{"compound": "ordered In0.125Ga0.5Al0.375As", "space_group": "Pm, #6", "system": "substitutional Sn on the Al site (Sn_Al) (site 1 of 3), sublattice concentration 1/6", "method": "PBEsol+D3(BJ)", "calculated maximum bandgap in the neighbourhood of the Fermi energy [eV]": 0.399, "calculated electronic gap between occupied and empty levels [eV]": 0.000}
{"compound": "Pt4SSe6Te", "space_group": "P1", "system": "Sb substituting for S, 1 in 4", "method": "HSE06", "density of states within about 0.4 eV of the Fermi energy [states/eV per atom]": 0.113}
{"compound": "GeTe (germanium telluride)", "space_group": "P4/m, #83", "system": "(100) surface, d_slab = 11.1 Å", "method": "AM05", "ionisation energy [eV]": 4.49}
{"compound": "Al6NiRu3", "space_group": "Amm2, #38", "system": "neutral Al-site vacancy (V_Al) (site 2 of 6), 30-atom simulation cell", "method": "HSE06", "remark": "doubtful: the average over energy may be far from the value at the Fermi level itself, and can even change the other way", "density of states within about 0.4 eV of the Fermi energy [states/eV per atom]": 0.231}
{"compound": "In3Pd2Ca3Ge(10-10) slab", "space_group": "P-62m, #189", "system": "d_slab = 13.1 Å", "method": "HSE12s", "calculated E_gap [eV]": 0.00}
{"compound": "ZrScN2(11-20) slab", "space_group": "R-3m, #166", "system": "d_slab = 6.4 Å", "method": "r2SCAN", "average nearest-neighbor distance [Å]": 2.118, "height difference between the highest and lowest nuclei in the film [Å]": 4.601, "shortest interatomic distance [Å]": 2.108}
{"compound": "Al2ZnNi3(110) slab", "space_group": "P4/mmm, #123", "system": "d_slab = 8.1 Å", "method": "r2SCAN", "γ_surf [J m-2]": 1.74}
{"compound": "tetragonal CsO2", "space_group": "I4/mmm", "system": "K substituting for Cs, 1 in 8", "method": "PBEsol", "substitution energy [eV]": 0.17}